Computed values

formula; space group; case; functional; remark; result
NiCoO2; R-3m; (11-20) surface, 7.0 Å film; GGA-PBE; doubtful: it includes the strain energy of another functional's geometry; surface energy 1.32 J/m2
(001)-oriented rock-salt SnSe surface; No. 225; film 6.0 angstroms in thickness; r²SCAN; -; "mean distance to the nearest neighbour 2.684 Å; distance between the film's outermost nuclei 2.864 Å; shortest distance between two atoms 2.684 Å"
(100)-oriented ordered Mo0.5W0.5Si2 surface; No. 129; film 8.1 angstroms in thickness; GGA-PBE; -; work function 4.89 eV
Ru-Rh-Al compound RuRhAl2; No. 123; (110) surface, film 8.4 angstroms in thickness; PW91; doubtful: it includes the strain energy of another functional's geometry; surface energy 2.11 J/m2